Simulation summary

Q: What does rev-vdW-DF2//r²SCAN+rVV10 give for pinacolborane adsorbed on amorphous SiO₂ with 4.1 OH per 100 Å² of surface (A = 1.45 nm² per cell) (remark: not checked against measurements; one patch of a glass that a learned potential made; the slab has a lower form)?
A: The molecular adsorption energy (negative if bound) is -0.98 eV.